We ran DFT-r2SCAN on tetragonal Sc5Ru4Ir (space group P4/mmm, No. 123) and found that its absorption cross section per unit volume of a small sphere in water from 400 to 700 nm is 16 μm²/μm³ and its absorption cross section per unit volume of a small sphere in water from 700 to 1350 nm is 8.7 μm²/μm³.

We ran DFT-r2SCAN on tetragonal Ti3B2 (space group P4/mbm, No. 127) and found that its bulk modulus B is 178 GPa.